Simulation summary

We ran r²SCAN on TaTiMo (I4mm) and found that its electronic DOS in a window of about ±0.2 eV centered on the Fermi energy is 1.338 states/eV per atom, its average Fermi velocity is 3.279 10⁵ m/s, its ħω_p (directional average) is 5.347 eV, its unscreened plasma energy in the basal plane is 5.987 eV, its c-axis unscreened plasma energy is 3.752 eV and its orientationally averaged ρλ figure of merit is 6.846 10⁻¹⁶ Ω m².